First-principles data

[DFT (r2SCAN)] AuCuSn2 [P-3m1] (remark: doubtful: it includes the strain energy of another functional's geometry): formation energy = -0.08 eV atom⁻¹
[DFT (LDA)] ZrSiC2 [#160] (remark: doubtful: it includes the strain energy of another functional's geometry): formation energy = 0.05 eV atom⁻¹
[DFT-PBEsol] LaPd2Ga2 [#139]: formation energy = -0.80 eV atom⁻¹
[DFT-PBE] Ta2Re3 [#166] (remark: doubtful: it includes the strain energy of another functional's geometry): formation energy = -0.19 eV atom⁻¹
[DFT (LDA)] Hf2ZrCN2 [P-3m1]: formation energy = -1.85 eV atom⁻¹
[rSCAN] CdSe [#225]: formation energy = -0.64 eV atom⁻¹; vs experiment: CdSe (P63mc): formation enthalpy = -144.8 kJ/mol
[PET-OMat-S (machine-learned potential)] Zr3NbN4 [#221]: formation energy = -1.59 eV atom⁻¹
[PET-OMAD-S (machine-learned potential)] Al3GaP4 [#215]: formation energy = -0.52 eV atom⁻¹
[DFT-PBE] TaNbGe2 [#187] (remark: doubtful: it includes the strain energy of another functional's geometry): formation energy = 0.28 eV atom⁻¹
[DFT (r2SCAN)] Ti3NbCN3 [P4mm]: formation energy = -1.55 eV atom⁻¹
[DFT (r2SCAN)] CV2 [#164]: formation energy = -0.60 eV atom⁻¹; vs experiment: CV2 (phase not stated): formation enthalpy = -147.4 kJ/mol, or -0.5092 eV/atom
[SevenNet-0 (machine-learned potential)] Na2Li [I4/mcm]: formation energy = 0.05 eV atom⁻¹
[DFT (r2SCAN)] NiRhAl2 [#123]: formation energy = -0.91 eV atom⁻¹
[DFT (LDA)] Ni2B [#140]: formation energy = -0.36 eV atom⁻¹; vs experiment: formation enthalpy = -63.8 kJ/mol (tetragonal, 298 K)
[WC] In2GaN3 [#71]: formation energy = -0.05 eV atom⁻¹
[rSCAN] CaAl2Se4 [#82] (remark: doubtful: it includes the strain energy of another functional's geometry): formation energy = -1.36 eV atom⁻¹